First-principles data

[PBEsol] GeS, freestanding sheet, in-plane uniaxial ε = +1.2%, ⊥ shortest lattice translation: theoretical smallest direct gap = 1.495 eV
[PBE] Sn2Si (space group #74): volume = 30.5 Å³/atom
[PBEsol] Sn4SSe2Te (space group #25), under biaxial strain of +2% in the (001) plane, other dimensions fixed: energy relative to the unstrained cell = 7.084 meV/atom, mean in-plane stress, positive in tension = 2.211 GPa
[PBE] Y3PbC (space group Pm-3m), on the lattice of La3PbC: Drude plasma energy (mean over directions) = 2.883 eV, resistivity times mean free path, ρλ (mean over directions) = 23.18 10⁻¹⁶ Ω m², Poisson's ratio (Hill average) = 0.101, longitudinal speed of sound in a polycrystal = 3.643 km/s, transverse speed of sound in a polycrystal = 2.427 km/s, elastic Debye temperature = 257.7 K
[PBEsol] Be2HgCdS4 (space group #156), uniaxially strained by -0.75% along [0001]: lowest optical phonon at the zone centre (negative if imaginary) = 22.79 cm⁻¹
[PBEsol] ZrNiSi2 (space group Pmn21), +0.75% biaxial strain in the (100) plane: density of states within about 0.2 eV of the Fermi level = 0.289 states/eV per atom, energy relative to the unstrained cell = 1.140 meV/atom, mean in-plane stress, positive in tension = 1.776 GPa
[revPBE] Cr2Ti5N7 (space group #12), ordered, space group C2/m, 38% unlike pairs (remark: doubtful: it includes the strain energy of another functional's geometry): formation energy = -1.19 eV/atom
[PBE] Na2CO3 (space group #194), under biaxial strain of +3% in the (0001) plane: theoretical smallest direct gap = 3.192 eV
[PBEsol] AlGaN2 (space group #6), under biaxial strain of +2.4% in the (010) plane: theoretical band gap = 2.47 eV
[r2SCAN+rVV10] InGaP2 (space group P3m1): volume = 22.7 Å³/atom
[PBEsol] HgZn3Se4 (space group #6), under biaxial strain of -1.5% in the (010) plane, other dimensions fixed: mean distance to the nearest neighbour = 2.439 Å, shortest distance from Se to its first shell of neighbours = 2.393 Å, longest distance from Se to its first shell of neighbours = 2.602 Å
[r2SCAN] AuO2 (space group #227) (remark: doubtful): density of states within about 0.4 eV of the Fermi level = 0.837 states/eV per atom
[r2SCAN] Pb6S3SeTe2 (space group #12) (remark: doubtful): hole mass (harmonic mean over directions) = 0.141 m_e
[rev-vdW-DF2] GeSb2Te4 (space group #160), under biaxial strain of -3% in the (0001) plane: lattice constant a = 4.151 Å, lattice constant c = 42.71 Å, density = 6.462 g/cm³, mean distance to the nearest neighbour = 2.964 Å, shortest distance from Sb to its first shell of neighbours = 2.985 Å, longest distance from Sb to its first shell of neighbours = 3.186 Å [experiment: unstrained GeSb2Te4 (stable, layered, R-3m): density = 6.467 g/cm³ (calculated from lattice parameters)]
[PBE+SOC] Li3Cd (space group Fm-3m): density of states within about 0.2 eV of the Fermi level = 0.457 states/eV per atom, mean Fermi velocity = 7.657 10⁵ m/s
[PET-MAD-S 1.6 (machine-learned potential)] Cu2InGaSe4 (space group I-4), +2% biaxial strain in the (001) plane: volume = 23.5 Å³/atom
[MACE-MPA-0 (machine-learned potential)] W4ZrN5 (space group #87): formation energy = -0.38 eV/atom
[PBE] LaFeO3 (space group R-3c), at 12 GPa: magnetic moment = 0.53 μB/atom [experiment: LaFeO3 (orthorhombic perovskite, Pnma) at ambient pressure: saturation moment per atom = 0.0088 μB (single crystal, in a saturating field, weak ferromagnetic moment of canted antiferromagnet, bulk)]
[LDA] SnGeGaSb3Te8 (space group Pm), -2.4% uniaxial strain along [010]: volume = 28.5 Å³/atom
[PBEsol] SrKH3 (space group #221): density = 2.271 g/cm³, mean distance to the nearest neighbour = 2.469 Å, lattice constant a = 4.561 Å, mean distance from the K site to its 6 nearest neighbours = 2.280 Å
[PW91] Pt2Ti2GeSi (space group #115): elastic Debye temperature = 333.8 K
[r2SCAN] AlGa3P3As (space group #8), under biaxial strain of -1.5% in the (001) plane: theoretical smallest direct gap = 1.723 eV
[HSE06@PBE] YAH (AlYO3): theoretical band gap = 5.40 eV
[r2SCAN] V5Rb2O13 (space group #107): magnetic moment = 0.05 μB/atom